Computed values

Task: estimate the PBEsol result for AuInSe2 (P1).
Answer: volume per atom 26 Å^3/atom

Q: What does PET-OMAD-S (machine-learned potential) give for PbCd5Te3S3 (P1)?
A: The volume per atom is 30 Å^3/atom.

Q: What does r2SCAN-L give for Sc2CS (R-3m)?
A: The volume per atom is 15 Å^3/atom.

Task: estimate the r²SCAN result for Na2AlGaSe4 (I-42m).
Answer: volume per atom 23 Å^3/atom

Task: estimate the PBEsol result for AgCu2 (Immm).
Answer: volume per atom 13 Å^3/atom

Q: What does r²SCAN give for BeSe (beryllium selenide) (P4_2/mnm) (uniaxially strained by +2% along [001])?
A: The volume per atom is 18 Å^3/atom.

Task: estimate the PET-MAD-S 1.6 (machine-learned potential) result for Ta2Nb7 (C2/m).
Answer: volume per atom 18 Å^3/atom

Task: estimate the SevenNet-l3i5 (machine-learned potential) result for Zn2GeSiP4 (I-4).
Answer: volume per atom 20 Å^3/atom